DFT results

## trigonal InCuCo$_3$Sb (space group P3m1, No. 156)
N12 results
volume: 13.2 Å^3/atom

## ScPt2Ga7 (space group I4/mmm), -2.4% biaxial strain in the (110) plane
DFT-r2SCAN results
remark: doubtful
total energy per atom referenced to zero strain: 9.422 meV/atom

## tetragonal Ga$_2$AgPt$_3$ (space group P4/mmm, No. 123)
PET-OMAD-S (machine-learned potential) results
lowest ω$_{opt}$(Γ) (< 0 if imaginary): 41.20 1/cm

## cubic InAu$_6$Sr$_2$ (space group Fm$\bar{3}$m, No. 225), at 1 GPa
BLYP results
remark: doubtful
DOS within ~0.2 eV of E$_F$: 0.241 states/eV per atom

## tetragonal SnMg$_2$SiN$_4$ (space group I$\bar{4}$, No. 82), -1.5% biaxial strain in the (001) plane
DFT-r2SCAN results
remark: without LO-TO splitting
ω$_{max}$(Γ): 795 1/cm

## monoclinic Ag$_{10}$AuPt (space group Cm, No. 8)
TM results
DOS within ~0.4 eV of E$_F$: 0.296 states/eV per atom

## trigonal Cr$_2$ZrSiC$_4$ (space group P3m1, No. 156)
MS-PBEl results
formation energy per atom: 0.22 eV atom⁻¹

## tetragonal CuCd (space group P4/mmm, No. 123)
mBEEF results
DOS within ~0.2 eV of E$_F$: 0.247 states/eV per atom
average band velocity magnitude at E$_F$: 14.23 10⁵ m/s

## tetragonal ZrBa$_2$GeO$_6$ (space group P4/mmm, No. 123)
MS1 results
strong-absorption onset (α = 10 μm⁻¹): 4.419 eV
reflectance R at λ = 589 nm: 14.14 %
refractive index at 589 nm: 2.205
k at 589 nm: 0.000
refractive index at 193 nm: 2.036
k at 193 nm: 0.898

## triclinic CH$_3$N$_3$O$_2$S (space group P$\bar{1}$, No. 2)
r²SCAN+D3(BJ) results
longest O bond length in the first coordination shell: 1.438 angstrom

## monoclinic NbTaAsP (space group Cm, No. 8), +4.5% shear strain between [100] and [010]
DFT-r2SCAN results
mean NN distance: 2.539 angstrom
shortest Ta–neighbor distance in the first coordination shell: 2.518 angstrom
longest Ta bond length in the first coordination shell: 2.651 angstrom

## BiVCl6 (space group R-3), +1% uniaxial strain along [0001]
DFT-HSE06 results
calculated band gap: 2.56 eV

## tetragonal Ga$_2$AgPSe$_2$ (space group I$\bar{4}$m2, No. 119)
PET-OMat-S (machine-learned potential) results
elastic stiffness coefficient c$_{44}$: 28.34 GPa
Poisson's ratio from the Hill-averaged bulk and shear moduli: 0.312
polycrystalline longitudinal sound velocity: 4.204 km s⁻¹
v$_t$ (polycrystal): 2.199 km s⁻¹
Debye temperature Θ$_D$ from the average sound velocity: 253.5 K

## cubic In$_6$Zr (space group Fm$\bar{3}$m, No. 225)
DFT-PBEsol results
bulk elastic modulus: 61 GPa

## cubic Ru$_8$Mn$_4$SbAs$_3$ (space group Pm$\bar{3}$m, No. 221), -0.75% uniaxial strain along [001]
DFT-PBEsol results
DOS within ~0.4 eV of E$_F$: 0.609 states/eV per atom
spin polarization near the Fermi level: 75.10 %
largest on-site spin moment: 3.397 Bohr magnetons
total energy per atom referenced to zero strain: 0.557 meV/atom
applied uniaxial stress (σ > 0 for tension): -1.704 GPa

## trigonal SnHf$_4$S$_7$Se$_3$ (space group P3m1, No. 156), +0.8% uniaxial strain along [11-20]
HSE06+D3 results
calculated band gap: 1.29 eV

## tetragonal Pd$_3$AuY$_2$ (space group P4mm, No. 99)
PET-OMat-S (machine-learned potential) results
volume: 19.9 Å^3/atom

## tetragonal CuTiHf (space group P4/nmm, No. 129), +1.5% biaxial strain in the (110) plane
PET-MAD-S 1.6 (machine-learned potential) results
total energy per atom referenced to zero strain: 3.873 meV/atom
mean biaxial stress (tension positive): 2.439 GPa

## Au8AgPb2 (space group C2/m)
DFT-PBEsol results
mean distance d$_{avg}$ of the 12 nearest atoms from the Pb site: 3.264 angstrom

## monoclinic Fe$_2$Nb$_2$Sc$_2$SiGe$_3$ (space group Cm, No. 8)
DFT-r2SCAN results
DOS within ~0.2 eV of E$_F$: 0.645 states/eV per atom

## trigonal ordered HgSe$_{0.8}$Te$_{0.2}$ (space group P3m1, No. 156), -1.5% uniaxial strain along [0001]
DFT-r2SCAN results
cell length a: 4.455 angstrom
c lattice constant: 35.74 angstrom
crystal density: 7.819 g/cm3
mean NN distance: 2.691 angstrom
shortest Te–neighbor distance in the first coordination shell: 2.789 angstrom
longest Te bond length in the first coordination shell: 2.847 angstrom

## monoclinic FeBr$_2$ (space group C2/m, No. 12), on the lattice of MnBr2
EV93 results
largest on-site spin moment: 3.526 Bohr magnetons
experiment: unstrained FeBr2 (CdI2 type, P-3m1): ordered moment 4.4 μB (for Fe, extrapolated to 0 K)

## FeRhIr4 (space group Amm2)
SCAN results
magnetization M: 0.53 μ_B/atom

## La2NiGaO6 (space group C2/m), spins alternating (010) planes
GAM results
remark: doubtful: it includes the strain energy of another functional's geometry
ΔE relative to the ferromagnetic (FM) start: -3.96 meV per Ni atom